atomic Cl adsorbed on Co/Si-terminated CoSi(100) precovered with 1.9 (Cp) per nm², A = 1.56 nm²; RPBE//rev-vdW-DF2 (remark: the same calculation in rev-vdW-DF2 missed its lab check on clean surfaces; the clean surface's cell may differ in width); change in adsorption energy from the clean surface (positive if weaker) 0.03 eV
RhCl3 on Si-terminated MnP-type RhSi(011) (cell axes b < a < c) pre-covered with 8.2 I/nm², A = 1.58 nm²; RPBE//rev-vdW-DF2 (remark: the same calculation in rev-vdW-DF2 missed its lab check on clean surfaces; the layer rearranges into a higher form than its reference, and a lower one may exist; an adsorbed state may be short-lived; it may split as it lands); change in adsorption energy from the clean surface (positive if weaker) 3.20 eV
SiHCl3 on IrSi(011) (axes b < a < c), Si termination, precovered with 19.1 Ir per nm², A = 1.57 nm²; rev-vdW-DF2 (remark: this method missed its lab check on clean surfaces; the surface itself rearranges; it may split as it lands; it binds differently on the clean surface); change in adsorption energy from the clean surface (positive if weaker) -0.24 eV
NH2NH on C6H6-precovered Mo(110) (1.1 C6H6/nm²), A = 1.75 nm²; RPBE//rev-vdW-DF2 (remark: the same calculation in rev-vdW-DF2 missed its lab check on clean surfaces; the clean surface's cell may differ in width); change in adsorption energy from the clean surface (positive if weaker) 0.14 eV
RhCl(PF3)2 on CO-precovered Rh(111) (7.6 CO/nm²), A = 1.57 nm²; rev-vdW-DF2 (remark: this method missed its lab check on clean surfaces; it may split as it lands); change in adsorption energy from the clean surface (positive if weaker) 0.76 eV
SiH3SiH2 adsorbed on the (0001) surface of Ru precovered with 3.1 Me-amd per nm², 1.59 nm² cell, Me-amd: N,N'-dimethylacetamidinate; RPBE//rev-vdW-DF2 (remark: the same calculation in rev-vdW-DF2 missed its lab check on clean surfaces; an adsorbate has partly split; an adsorbed state may be short-lived; the clean surface's cell may differ in width); change in adsorption energy from the clean surface (positive if weaker) 2.38 eV
NH2NH adsorbed on Ir(111) precovered with 1.2 (EtCp) per nm², 1.61 nm² cell; rev-vdW-DF2 (remark: this method missed its lab check on clean surfaces; the clean surface's cell may differ in width); change in adsorption energy from the clean surface (positive if weaker) 0.38 eV
AlH(CH3)2 adsorbed on Al/Sc-terminated Al3Sc(111) precovered with 2.5 Me-amd per nm², 2.03 nm² cell, Me-amd: N,N'-dimethylacetamidinate; RPBE//rev-vdW-DF2 (remark: the same calculation in rev-vdW-DF2 missed its lab check on clean surfaces; an adsorbed state may be short-lived; the clean surface's cell may differ in width); change in adsorption energy from the clean surface (positive if weaker) 1.40 eV